DFT results

* a free-standing (101) film of 6 cation layers cut from polar orthorhombic (Pca21) ZrO2, polar axis c, with 1 × (OH⁻ added on the positive face and H⁺ added on the negative face) per 37 Å² cell: LDA on r2SCAN+rVV10 geometries (remark: not checked against measurements; the bare film is only metastable) E_ads per charge pair put on the faces of the bare film by taking up H2O (negative if favourable) -2.836 eV